At the r2SCAN meta-GGA level, ZrCoIn (P-62m) shows a number of 5p electrons per indium atom in filled states of 2.4 and a band center ε_5p − E<sub>F</sub> of occupied In states of -2.71 eV.
At the r2SCAN+rVV10 level, Pb(SeH)I (P6<sub>3</sub>mc, hexagonal) shows a number of 6s electrons per lead atom in filled states of 2.0, a Pb 6s-band center vs. VBM (occupied states) of -7.02 eV, a number of 6p electrons per lead atom in filled states of 1.5, a number of 1s electrons per hydrogen atom in filled states of 0.6, a H 1s-band center vs. VBM (occupied states) of -4.72 eV and a number of 4p electrons per selenium atom in filled states of 4.5.
At the r2SCAN meta-GGA level, CsUO<sub>2</sub>(SeO<sub>3</sub>)Cl (P2<sub>1</sub>/c, monoclinic) shows a number of 4p electrons per selenium atom in filled states of 2.1, a Se 4p-band center vs. VBM (occupied states) of -4.57 eV, a number of 3p electrons per chlorine atom in filled states of 5.5, a Cl 3p-band center vs. VBM (occupied states) of -0.80 eV, a number of 2p electrons per oxygen atom in filled states of 4.6 and an O 2p-band center vs. VBM (occupied states) of -2.38 eV.
According to r2SCAN+rVV10, Sr<sub>4</sub>AsSe<sub>2</sub>Cl (I4/mmm, tetragonal) has a number of 3p electrons per chlorine atom in filled states of 5.8 and a Cl 3p-band center vs. VBM (occupied states) of -5.27 eV.
At the r2SCAN meta-GGA level, ZrPtGa<sub>5</sub> (P4/mmm, tetragonal) shows a number of 4p electrons per gallium atom in filled states of 2.0 and a band center ε_4p − E<sub>F</sub> of occupied Ga states of -4.36 eV.
At the r2SCAN+U level, Ba<sub>2</sub>MnB<sub>6</sub>O<sub>12</sub> (R-3, rhombohedral) shows a number of 5p electrons per barium atom in filled states of 5.9, a Ba 5p-band center vs. VBM (occupied states) of -11.70 eV, a number of 3d electrons per manganese atom in filled states of 5.2, a Mn 3d-band center vs. VBM (occupied states) of -1.95 eV, a number of 2p electrons per boron atom in filled states of 1.1 and a B 2p-band center vs. VBM (occupied states) of -6.51 eV.
According to r2SCAN+U, MgNi<sub>4</sub>O<sub>8</sub> (R-3m, rhombohedral) has a number of 3d electrons per nickel atom in filled states of 8.0, a Ni 3d-band center vs. VBM (occupied states) of -3.86 eV, a number of 2p electrons per oxygen atom in filled states of 4.9 and an O 2p-band center vs. VBM (occupied states) of -3.61 eV.
At the r2SCAN meta-GGA level, LaYPd<sub>5</sub>Ga<sub>2</sub> (P4/mmm, tetragonal) shows a number of 4d electrons per palladium atom in filled states of 9.3, a band center ε_4d − E<sub>F</sub> of occupied Pd states of -3.20 eV, a number of 4s electrons per gallium atom in filled states of 1.1, a band center ε_4s − E<sub>F</sub> of occupied Ga states of -7.27 eV, a number of 4p electrons per gallium atom in filled states of 2.4 and a band center ε_4p − E<sub>F</sub> of occupied Ga states of -2.99 eV.
According to r2SCAN meta-GGA, Ti<sub>2</sub>Ni<sub>2</sub>Sn (P4/mbm, tetragonal) has a number of 3d electrons per titanium atom in filled states of 3.0, a band center ε_3d − E<sub>F</sub> of occupied Ti states of -2.27 eV, a number of 3d electrons per nickel atom in filled states of 8.8, a band center ε_3d − E<sub>F</sub> of occupied Ni states of -2.49 eV, a number of 5s electrons per tin atom in filled states of 1.4 and a band center ε_5s − E<sub>F</sub> of occupied Sn states of -8.58 eV.
According to r2SCAN+rVV10, CsMnZr<sub>6</sub>I<sub>14</sub> (Cmce, orthorhombic) has a number of 5p electrons per iodine atom in filled states of 5.3 and an I 5p-band center vs. VBM (occupied states) of -2.99 eV.
According to r2SCAN meta-GGA, Re<sub>7</sub>B<sub>3</sub> (P6<sub>3</sub>mc, hexagonal) has a number of 5d electrons per rhenium atom in filled states of 5.9, a band center ε_5d − E<sub>F</sub> of occupied Re states of -3.89 eV, a number of 2p electrons per boron atom in filled states of 2.6 and a band center ε_2p − E<sub>F</sub> of occupied B states of -5.39 eV.
According to r2SCAN meta-GGA, Li2LaCeS4 (P2/m) has a number of 3p electrons per sulfur atom in filled states of 4.8 and a S 3p-band center vs. VBM (occupied states) of -3.18 eV.